First-principles data

compound, system, method, remark, result
gas-phase ligand exchange between Rh(CH₂CHCH₂)₃ and SiH(CH₃)₃ to form RhH(CH₂CHCH₂)₂ and Si(CH₂CHCH₂)(CH₃)₃, -, ωB97M-V//ωB97X-D3(BJ), not checked against measurements, singlet TS enthalpy relative to isolated reactants (T = 298 K) 121.7 kJ mol⁻¹
the gas-phase ligand exchange WF6 + Si2H6 → WHF5 + SiH3SiH2F, -, r²SCAN-D4//ωB97X-D3(BJ), not checked against measurements, singlet TS enthalpy relative to isolated reactants (T = 298 K) 108.2 kJ mol⁻¹
gas-phase reaction Ge(NEt2)2 → Ge(NHEt)(NEt2) + C2H4, -, PBE0-D3(BJ), not checked against measurements, "single-step enthalpy barrier at 298 K 259.6 kJ mol⁻¹; entropy change from reactants to transition state at 298 K and 1 bar, one step -1 J/(mol K)"
the gas-phase reaction ZrMe4 + H2O → ZrMe3(OH) + CH4, -, ωB97M-V//PBE0-D3(BJ), not checked against measurements; the reactants first form a complex; the barrier from the reactants' complex may be much higher, "ΔH^‡ at 298 K for one step, referenced to isolated reactants -13.8 kJ mol⁻¹; single-step activation free energy from separated reactants at 298 K and 1 bar 29 kJ mol⁻¹; single-step activation free energy from separated reactants at 500 K and 1 bar 57 kJ mol⁻¹; single-step activation free energy from separated reactants at 700 K and 1 bar 85 kJ mol⁻¹"
homogeneous gas-phase protolytic reaction between SiF₄ and N₂H₄ producing SiF₃NHNH₂ and HF, -, PW6B95-D3(BJ)//ωB97X-D3(BJ), the same calculation in ωB97M-V missed its lab check on activation energies, singlet TS enthalpy relative to isolated reactants (T = 298 K) 101.8 kJ mol⁻¹
gas-phase reaction Hf(MeCp)2(CH3)2 + SiH3NHSiH3 → Hf(N(SiH3)2)(MeCp)(CH3)2 + MeCpH, second reactant: a molecular model of an imide bridge; surface modeled: silicon nitride; MeCpH: 1-methylcyclopentadiene, PBE0-D3(BJ)//ωB97X-D3(BJ), not checked against measurements, singlet TS enthalpy relative to isolated reactants (T = 298 K) 113.2 kJ mol⁻¹
the gas-phase protolysis Ti(N(CH3)2)4 + N2H4 → Ti(N(CH3)2)3(NH2NH) + HN(CH3)2, -, r²SCAN-D4//ωB97X-D3(BJ), the same calculation in ωB97M-V missed its lab check on activation energies, singlet TS enthalpy relative to isolated reactants (T = 298 K) 19.0 kJ mol⁻¹
gas-phase reaction AlBr3 + H2S → AlBr2(SH) + HBr, -, CCSD(T)//ωB97M-V, not checked against measurements; the saddle lies below the separated products; the barrier from the reactants' complex may be much higher, "ΔH^‡ at 298 K for one step, referenced to isolated reactants 20.1 kJ mol⁻¹"
gas-phase reaction GaH2(OiPr) → GaH + iPrOH, -, ωB97M(2)//PBE0-D3(BJ), not checked against measurements, single-step enthalpy barrier at 298 K 239.4 kJ mol⁻¹
gas-phase oxidative addition Ir(EtCp)(CO) + H2 → IrH2(EtCp)(CO), -, r²SCAN-D4//ωB97X-D3(BJ), the same calculation in ωB97M-V missed its lab check on activation energies; strong spin-orbit coupling is left out, activation enthalpy at 298 K relative to the separated reactants on the triplet surface 39.9 kJ mol⁻¹
gas-phase reaction SiMe3(NHiPr) → SiMe3(NH2) + propene, -, ωB97M-V//PBE0-D3(BJ), not checked against measurements, "single-step enthalpy barrier at 298 K 286.0 kJ mol⁻¹; G_TS − G_reactants at 298 K and 1 bar, single step 288 kJ mol⁻¹; G_TS − G_reactants at 500 K and 1 bar, single step 289 kJ mol⁻¹; G_TS − G_reactants at 700 K and 1 bar, single step 291 kJ mol⁻¹"
gas-phase reaction SiCl3(NHMe) → SiHCl3 + HN=CH2, -, ωB97M-V//PBE0-D3(BJ) in PySCF, not checked against measurements, single-step enthalpy barrier at 298 K 334.3 kJ mol⁻¹
gas-phase reaction Ir(EtCp)(cod) + NH3 → Ir(NH2)(cod) + EtCpH, "cod: 1,5-cyclooctadiene", ωB97M-V, not checked against measurements; the saddle lies below the separated products; the barrier from the reactants' complex may be much higher, "ΔH^‡ at 298 K for one step, referenced to isolated reactants 151.4 kJ mol⁻¹; single-step activation free energy from separated reactants at 298 K and 1 bar 199 kJ mol⁻¹; single-step activation free energy from separated reactants at 500 K and 1 bar 232 kJ mol⁻¹; single-step activation free energy from separated reactants at 700 K and 1 bar 264 kJ mol⁻¹; entropy of activation at 298 K and 1 bar (elementary step, from separated reactants) -160 J/(mol K)"
the gas-phase oxidative addition IrCl3 + NH3 → IrH(NH2)Cl3, -, ωB97M-V//ωB97X-D3(BJ), this method missed its lab check on activation energies; strong spin-orbit coupling is left out, activation enthalpy at 298 K relative to the separated reactants on the triplet surface -5.2 kJ mol⁻¹
the gas-phase reaction Bi(NEtMe)3 + H2O → Bi(NEtMe)2(OH) + HNEtMe, -, CCSD(T)//PBE0-D3(BJ), not checked against measurements; the barrier from the reactants' complex may be much higher, "ΔH^‡ at 298 K for one step, referenced to isolated reactants 4.9 kJ mol⁻¹"
gas-phase reaction Ti(OEt)4 → Ti(OH)(OEt)3 + C2H4, -, r²SCAN-D4//PBE0-D3(BJ), not checked against measurements, single-step enthalpy barrier at 298 K 244.3 kJ mol⁻¹
homogeneous gas-phase protolytic reaction between Al(CH₃)₃ and H₂O₂ producing Al(CH₃)₂(OOH) and CH₄, -, PW6B95-D3(BJ)//ωB97X-D3(BJ), the same calculation in ωB97M-V missed its lab check on activation energies, singlet TS enthalpy relative to isolated reactants (T = 298 K) -8.8 kJ mol⁻¹
gas-phase reaction Al(CH3CH(CH3)O)(CH3)2 + cyclo[NHSiH2NHSiH2] → Al(cyclo[NSiH2NHSiH2])(CH3)2 + CH3CH(CH3)OH, second reactant: a molecular model of a silazane ring of two Si; surface modeled: silicon nitride, ωB97M-V//ωB97X-D3(BJ), not checked against measurements; the saddle lies below the separated products; a structure keeps a stray imaginary mode, singlet TS enthalpy relative to isolated reactants (T = 298 K) -35.6 kJ mol⁻¹
gas-phase reaction Nb(NEt2)5 + NH3 → Nb(NH2)(NEt2)4 + HNEt2, -, ωB97M-V//PBE0-D3(BJ), not checked against measurements; the barrier from the reactants' complex may be much higher, "ΔH^‡ at 298 K for one step, referenced to isolated reactants 42.1 kJ mol⁻¹; single-step activation free energy from separated reactants at 298 K and 1 bar 93 kJ mol⁻¹; single-step activation free energy from separated reactants at 500 K and 1 bar 126 kJ mol⁻¹; single-step activation free energy from separated reactants at 700 K and 1 bar 157 kJ mol⁻¹"
gas-phase reaction Zr(MeCp)2Me(OMe) + HF → Zr(MeCp)MeF(OMe) + MeCpH, -, PBE0-D3(BJ), not checked against measurements; the barrier from the reactants' complex may be much higher, "ΔH^‡ at 298 K for one step, referenced to isolated reactants 44.4 kJ mol⁻¹; entropy of activation at 298 K and 1 bar (elementary step, from separated reactants) -139 J/(mol K)"
gas-phase protolysis Pt(CH3)2(cod) + HCOOH → Pt(HCOO)(CH3)(cod) + CH4, "cod: 1,5-cyclooctadiene", PBE0-D3(BJ)//ωB97X-D3(BJ), the same calculation in ωB97M-V missed its lab check on activation energies, singlet TS enthalpy relative to isolated reactants (T = 298 K) 67.9 kJ mol⁻¹
the gas-phase reaction PH2(iPr) → PH3 + propene, -, r²SCAN-D4//PBE0-D3(BJ), not checked against measurements, single-step enthalpy barrier at 298 K 254.1 kJ mol⁻¹
homogeneous gas-phase protolytic reaction between ZrCl₄ and CH₃OH producing Zr(CH₃O)Cl₃ and HCl, -, PBE0-D3(BJ)//ωB97X-D3(BJ), the same calculation in ωB97M-V missed its lab check on activation energies, singlet TS enthalpy relative to isolated reactants (T = 298 K) -2.6 kJ mol⁻¹
the gas-phase reaction S(NEtMe)2 → S(NHMe)(NEtMe) + C2H4, -, CCSD(T)//PBE0-D3(BJ), not checked against measurements, single-step enthalpy barrier at 298 K 279.1 kJ mol⁻¹